{"formula": "ZrSnSe4", "sg": "C2/m", "xc": "r2SCAN+rVV10", "average distance from the Sn site to its 6 nearest neighbors [angstrom]": 2.720}
{"formula": "tetragonal Ge3SiV8", "sg": "P422", "xc": "hybrid DFT (HSE06)", "bulk elastic modulus [GPa]": 196}
{"formula": "Cd2ZnTe3", "sg": "Imm2", "xc": "DFT (r2SCAN)", "lowest ω_opt(Γ) (< 0 if imaginary) [cm⁻¹]": 37.37, "directionally averaged lattice thermal conductivity κL at room temperature [W/m-K]": 5.236, "direction-averaged lattice contribution to the thermal conductivity at room temperature with every element isotopically pure [W/m-K]": 5.332}
{"formula": "hexagonal Al5CuRu4", "sg": "P-6m2", "xc": "DFT (PBEsol)", "mean density of states in a window of roughly ±0.2 eV centred on EF [states/eV per atom]": 0.498, "modulus of rigidity (Hill average) [GPa]": 99.91, "E_VRH [GPa]": 253.2, "elastic modulus C11 [GPa]": 291.5, "elastic modulus C12 [GPa]": 97.04, "elastic modulus C13 [GPa]": 132.9}
{"formula": "In2Ga2AlAs5", "sg": "Imm2", "xc": "r2SCAN+D3(BJ)-ATM", "hole conductivity effective mass (directional harmonic mean) [m_0]": 0.128}
{"formula": "tetragonal AsB4PSb2", "sg": "I-42m", "case": "biaxial ε∥ = -1.5%, (001) plane", "xc": "DFT (r2SCAN)", "E(ε) − E(0) [meV per atom]": 6.148, "mean in-plane normal stress in the tension-positive convention [GPa]": -4.359}
{"formula": "monoclinic Mg2MoO8Sc2W", "sg": "C2/m", "case": "+0.75% [010] uniaxial strain", "xc": "DFT (PBEsol)", "remark": "not the ground state", "largest atomic spin magnetic moment [μB]": 0.945, "E(ε) − E(0) [meV per atom]": 0.417, "axial stress under uniaxial loading (tensile positive) [GPa]": 1.571}
{"formula": "cubic KNa2Sb", "sg": "Fm-3m", "xc": "HSE12", "theoretical band-gap energy [eV]": 1.6, "experimental value": "band gap 1.0 eV"}
{"formula": "trigonal CdMgSSe", "sg": "P3m1", "case": "biaxial ε∥ = +3%, (0001) plane", "xc": "evGW0@r2SCAN", "theoretical band-gap energy [eV]": 2.7}
{"formula": "trigonal C4NbSi2Ta", "sg": "P3m1", "xc": "r2SCAN+rVV10", "theoretical band-gap energy [eV]": 0.0}
{"formula": "In2AlAs2Bi", "sg": "Cm", "xc": "DFT (PBEsol)", "bulk elastic modulus [GPa]": 51}
{"formula": "tetragonal CoGaNi2", "sg": "P4/mmm", "case": "-3% [001] uniaxial strain", "xc": "DFT (r2SCAN)", "remark": "without LO-TO splitting", "ω_max(Γ) [cm⁻¹]": 282}